Within rev-vdW-DF2, cyclopentadienyl formation via cyclo[CH(SiI3)CHCHCHCH]* → C5H5* + SiI3* on MnP-type RhSi(011) with Si termination (lattice constants b < a < c) (remark: a reactant or product has no intact minimum) is found to have a Si-C distance in the transition state (breaking bond) of 2.31 Å, a magnitude of the transition state's imaginary frequency (rigid slab) of 99 cm-1, a net Bader charge on the adsorbate in the transition state of -0.67 e and a zero-point correction to the forward barrier of -0.05 eV.

the reaction cyclo[CH(Si)CHCHCHCH]* → (Cp)* + Si* on Ni/Si-terminated NiSi(111) was studied in rev-vdW-DF2, where its Si-C distance in the transition state (breaking bond) equals 2.34 Å, its magnitude of the transition state's imaginary frequency (rigid slab) equals 209 cm-1, its net Bader charge on the adsorbate in the transition state equals -0.46 e and its zero-point correction to the forward barrier equals -0.05 eV.

Within rev-vdW-DF2, the surface reaction cyclo[CH(SiCl3)CHCHCHCH]* → (C5H5)* + SiCl3* over the Co/Si-terminated (110) plane of CoSi2 is found to have a Si-C distance in the transition state (breaking bond) of 2.50 Å, a magnitude of the transition state's imaginary frequency (rigid slab) of 191 cm-1, a net Bader charge on the adsorbate in the transition state of -0.93 e and a zero-point correction to the forward barrier of -0.08 eV.

Within rev-vdW-DF2, the cyclo[CH(SiCl2)CHCHCHCH](ad) → C5H5(ad) + SiCl2(ad) reaction on the Si termination of TiSi(210) (unit cell with b < c < a) (remark: the saddle has no imaginary mode on a rigid slab; the saddle is mainly another motion than the bond's breaking) is found to have a Si-C distance in the transition state (breaking bond) of 1.99 Å, a net Bader charge on the adsorbate in the transition state of -0.97 e and a zero-point correction to the forward barrier of -0.01 eV.

Within rev-vdW-DF2, the reaction cyclo[CH(SiI2)CHCHCHCH]* → (Cp)* + SiI2* on Co/Si-terminated CoSi(100) (remark: the barrier may be far too high, as the path may not begin at the reactant's lowest pose) is found to have a Si-C distance in the transition state (breaking bond) of 2.69 Å, a magnitude of the transition state's imaginary frequency (rigid slab) of 82 cm-1, a net Bader charge on the adsorbate in the transition state of -0.53 e and a zero-point correction to the forward barrier of -0.04 eV.

Within rev-vdW-DF2, the reaction Si(CH3)2(N(CH3)2)* → Si(CH3)(N(CH3)2)* + CH3* on Mo(110) is found to have a Si-C distance in the transition state (breaking bond) of 2.31 Å, a magnitude of the transition state's imaginary frequency (rigid slab) of 246 cm-1, a net Bader charge on the adsorbate in the transition state of -0.47 e and a zero-point correction to the forward barrier of -0.05 eV.

Within rev-vdW-DF2, the reaction Si(CH3)(N(C(CH3)(NCH3))(CH3))* → SiN(C(CH3)(NCH3))(CH3)* + CH3* on Cu(111) is found to have a Si-C distance in the transition state (breaking bond) of 2.84 Å, a magnitude of the transition state's imaginary frequency (rigid slab) of 113 cm-1, a net Bader charge on the adsorbate in the transition state of 0.10 e and a zero-point correction to the forward barrier of -0.02 eV.

Within rev-vdW-DF2, SiH3 transfer from adsorbed cyclo[CH(SiH3)CHCHCHCH] to the Si-terminated IrSi(011) surface (indexed with b < a < c) to leave adsorbed Cp (remark: a much lower path may exist; it probably has a faster way to split) is found to have a Si-C distance in the transition state (breaking bond) of 2.23 Å, a magnitude of the transition state's imaginary frequency (rigid slab) of 201 cm-1, a net Bader charge on the adsorbate in the transition state of -0.83 e and a zero-point correction to the forward barrier of -0.08 eV.

Within rev-vdW-DF2, dissociation of adsorbed cyclo[CH(SiH3)CHCHCHCH] into adsorbed Cp and adsorbed SiH3 on Ru/Si-terminated CsCl-type RuSi(110) (remark: it probably has a faster way to split) is found to have a Si-C distance in the transition state (breaking bond) of 2.78 Å, a magnitude of the transition state's imaginary frequency (rigid slab) of 155 cm-1, a net Bader charge on the adsorbate in the transition state of 0.09 e and a zero-point correction to the forward barrier of -0.07 eV.

the reaction cyclo[CH(Si)CHCHCHCH]* → (Cp)* + Si* on Si-terminated C49-TiSi2(021) (axes a < c < b) was studied in rev-vdW-DF2, where its Si-C distance in the transition state (breaking bond) equals 2.37 Å, its magnitude of the transition state's imaginary frequency (rigid slab) equals 128 cm-1, its net Bader charge on the adsorbate in the transition state equals -0.48 e and its zero-point correction to the forward barrier equals -0.04 eV.

Within rev-vdW-DF2, the cyclo[CH(SiCl3)CHCHCHCH](a) → Cp(a) + SiCl3(a) step on a TaSi2(10-12) slab with Si termination is found to have a Si-C distance in the transition state (breaking bond) of 2.02 Å, a magnitude of the transition state's imaginary frequency (rigid slab) of 92 cm-1, a net Bader charge on the adsorbate in the transition state of -0.58 e and a zero-point correction to the forward barrier of -0.05 eV.

the reaction [CH3][N]1[Si]2[N]([CH3])[C]12[CH3]* → cyclo[C(CH3)N(CH3)SiN(CH3)]* on Ir(111) was studied in rev-vdW-DF2 (remark: an earlier saddle may be higher; further bonds break past the saddle), where its Si-C distance in the transition state (breaking bond) equals 2.80 Å, its magnitude of the transition state's imaginary frequency (rigid slab) equals 191 cm-1, its net Bader charge on the adsorbate in the transition state equals 0.38 e and its zero-point correction to the forward barrier equals -0.02 eV.

Within rev-vdW-DF2, the dissociation of adsorbed cyclo[CH(SiH)CHCHCHCH] into adsorbed Cp and SiH on the Ni-terminated (100) surface of δ-Ni2Si (lattice parameters b < a < c) is found to have a Si-C distance in the transition state (breaking bond) of 2.61 Å, a magnitude of the transition state's imaginary frequency (rigid slab) of 193 cm-1, a net Bader charge on the adsorbate in the transition state of 0.11 e and a zero-point correction to the forward barrier of -0.01 eV.

the cyclo[CH(SiCl3)CHCHCHCH](a) → Cp(a) + SiCl3(a) step on a Mo3Si(110) slab with Si termination was studied in rev-vdW-DF2, where its Si-C distance in the transition state (breaking bond) equals 2.30 Å, its magnitude of the transition state's imaginary frequency (rigid slab) equals 195 cm-1, its net Bader charge on the adsorbate in the transition state equals -1.07 e and its zero-point correction to the forward barrier equals -0.05 eV.

the reaction cyclo[CH(SiH2)CHCHCHCH]* → (Cp)* + SiH2* on Si-terminated ZrSi2(021) (axes c < a < b) was studied in rev-vdW-DF2, where its Si-C distance in the transition state (breaking bond) equals 2.45 Å, its magnitude of the transition state's imaginary frequency (rigid slab) equals 213 cm-1, its net Bader charge on the adsorbate in the transition state equals -0.79 e and its zero-point correction to the forward barrier equals -0.02 eV.